Computed values

La2O(CN2)2 in C2/c / r2SCAN+rVV10 / separation between the STH level and the top of the valence band: 1.07 eV / self-trapping energy E<sub>ST</sub> of a hole: 0.30 eV
triclinic CNS<sub>2</sub>F<sub>5</sub> in P-1, no. 2 / r2SCAN+rVV10 / separation between the STH level and the top of the valence band: 1.00 eV / self-trapping energy E<sub>ST</sub> of a hole: 0.43 eV / self-trapped hole (STH) migration energy: 0.186 eV
magnesium aluminium oxide spinel / r2SCAN / separation between the STH level and the top of the valence band: 2.09 eV / self-trapping energy E<sub>ST</sub> of a hole: 0.672 eV
BiAsO4 in I41/amd / r2SCAN / separation between the STH level and the top of the valence band: 1.06 eV / self-trapping energy E<sub>ST</sub> of a hole: 0.155 eV
rhombohedral AlScMgO<sub>4</sub> in R3m, no. 160 / r2SCAN / separation between the STH level and the top of the valence band: 2.18 eV / self-trapping energy E<sub>ST</sub> of a hole: 0.914 eV
Ca3Sc(BO3)3 in R-3 / r2SCAN / separation between the STH level and the top of the valence band: 2.51 eV / self-trapping energy E<sub>ST</sub> of a hole: 1.088 eV
orthorhombic AlNaP<sub>2</sub>S<sub>6</sub> in Fdd2, no. 43 / r2SCAN / separation between the STH level and the top of the valence band: 0.88 eV / self-trapping energy E<sub>ST</sub> of a hole: 0.17 eV
cubic Y<sub>2</sub>Ce<sub>2</sub>O<sub>7</sub> in Fd-3m, no. 227 / r2SCAN / separation between the STH level and the top of the valence band: 1.50 eV / self-trapping energy E<sub>ST</sub> of a hole: 0.46 eV / depth of the self-trapped hole level on O: 1.50 eV
rhombohedral ordered MgSe<sub>0.75</sub>S<sub>0.25</sub> in R3m, no. 160 / r2SCAN+rVV10 / separation between the STH level and the top of the valence band: 0.57 eV / self-trapping energy E<sub>ST</sub> of a hole: 0.159 eV
beta-hafnium fluoride / r2SCAN / separation between the STH level and the top of the valence band: 4.36 eV / self-trapping energy E<sub>ST</sub> of a hole: 1.73 eV
monoclinic ScSbO<sub>4</sub> in P2<sub>1</sub>/c, no. 14 / r2SCAN / separation between the STH level and the top of the valence band: 1.86 eV / self-trapping energy E<sub>ST</sub> of a hole: 0.744 eV
orthorhombic Si<sub>2</sub>CN<sub>4</sub> in Aea2, no. 41 / r2SCAN / separation between the STH level and the top of the valence band: 0.81 eV / self-trapping energy E<sub>ST</sub> of a hole: 0.288 eV
monoclinic ZnLi<sub>2</sub>F<sub>4</sub> in C2/m, no. 12 / r2SCAN / separation between the STH level and the top of the valence band: 3.59 eV / self-trapping energy E<sub>ST</sub> of a hole: 1.62 eV / self-trapped hole (STH) migration energy: 0.555 eV
Mg3Ga2Se6 in R3 / r2SCAN / separation between the STH level and the top of the valence band: 0.79 eV / self-trapping energy E<sub>ST</sub> of a hole: 0.259 eV
rhombohedral Ba<sub>3</sub>YB<sub>3</sub>O<sub>9</sub> in R-3, no. 148 / r2SCAN / separation between the STH level and the top of the valence band: 2.03 eV / self-trapping energy E<sub>ST</sub> of a hole: 0.825 eV
A-type neodymia / r2SCAN / separation between the STH level and the top of the valence band: 1.41 eV / self-trapping energy E<sub>ST</sub> of a hole: 0.493 eV